Calculated properties

- LiMgSb (P4/nmm, tetragonal), temperature: 900, bands: hse06, carriers: holes, doping: 19: AMSET without the carriers' screening of phonons (r2SCAN's bands fitted to HSE06's, with spin-orbit coupling) AMSET-predicted Seebeck coefficient α at n$_h$ = 10¹⁹ cm⁻³ and T = 900 K 484 μV/K, peak thermoelectric power factor (PF) for holes calculated with AMSET at 900 K 13.3 μW/(cm K²), maximum p-type power factor along the best axis at 900 K from AMSET 18.2 μW/(cm K²), best-to-worst-axis S²σ ratio at 900 K from AMSET, at the hole concentration that maximises the best-axis S²σ 5.1, peak p-type ZT at 900 K with an assumed lattice thermal conductivity 0.72
- CdSb$_2$O$_4$ (P4$_2$/mbc, tetragonal), temperature: 900, bands: hse06, carriers: holes, doping: 19: AMSET without the carriers' screening of phonons (r2SCAN's bands fitted to HSE06's, with spin-orbit coupling) AMSET-predicted Seebeck coefficient α at n$_h$ = 10¹⁹ cm⁻³ and T = 900 K 579 μV/K, peak thermoelectric power factor (PF) for holes calculated with AMSET at 900 K 3.7 μW/(cm K²), maximum p-type power factor along the best axis at 900 K from AMSET 4.1 μW/(cm K²), best-to-worst-axis S²σ ratio at 900 K from AMSET, at the hole concentration that maximises the best-axis S²σ 1.3, peak p-type ZT at 900 K with an assumed lattice thermal conductivity 0.29
- Cs$_4$NbInP$_4$ (P2$_1$2$_1$2, orthorhombic), temperature: 900, bands: hse06, carriers: holes, doping: 19: AMSET without the carriers' screening of phonons (r2SCAN's bands fitted to HSE06's, with spin-orbit coupling) AMSET-predicted Seebeck coefficient α at n$_h$ = 10¹⁹ cm⁻³ and T = 900 K 482 μV/K, peak thermoelectric power factor (PF) for holes calculated with AMSET at 900 K 1.4 μW/(cm K²), maximum p-type power factor along the best axis at 900 K from AMSET 3.2 μW/(cm K²), best-to-worst-axis S²σ ratio at 900 K from AMSET, at the hole concentration that maximises the best-axis S²σ 7.6, peak p-type ZT at 900 K with an assumed lattice thermal conductivity 0.12
- Ga$_2$Se$_5$ (I4/m, tetragonal), temperature: 900, bands: hse06, carriers: holes, doping: 19: AMSET without the carriers' screening of phonons (r2SCAN's bands fitted to HSE06's, with spin-orbit coupling) AMSET-predicted Seebeck coefficient α at n$_h$ = 10¹⁹ cm⁻³ and T = 900 K 569 μV/K, peak thermoelectric power factor (PF) for holes calculated with AMSET at 900 K 12.3 μW/(cm K²), maximum p-type power factor along the best axis at 900 K from AMSET 15.2 μW/(cm K²), best-to-worst-axis S²σ ratio at 900 K from AMSET, at the hole concentration that maximises the best-axis S²σ 2.3, peak p-type ZT at 900 K with an assumed lattice thermal conductivity 0.87